Task: estimate the DFT-r2SCAN result for La2Au4Ga3Si [P-4m2].
Answer: reflectivity at 450 nm 50 %, reflectivity at 550 nm 56 %, reflectivity at 633 nm 54 % and reflectivity at 650 nm 54 %

Q: What does DFT-r2SCAN give for PdTeO4 [Pbcn]?
A: The m*h,∥c is 2.2 m_e, the a-axis hole effective mass is 2.5 m_e and the hole effective mass along [010] is 4.4 m_e.

Experimentally, SrGd2O4 (orthorhombic, Pnma) has a Néel temperature of 2.8 K and a Curie-Weiss temperature of -6 K.
Q: What does DFT-r2SCAN give for SrGd2O4 [Fd-3m]?
A: The Néel temperature TN is 0.56 K, the magnetic transition temperature (MFA) is 8.6 K, the paramagnetic Curie–Weiss temperature is -25 K and the magnon bandwidth W is 1.2 meV.

Q: What does DFT-r2SCAN give for Ce5Mg8Ge8 [C2/m]?
A: The formation energy is -0.65 eV per atom.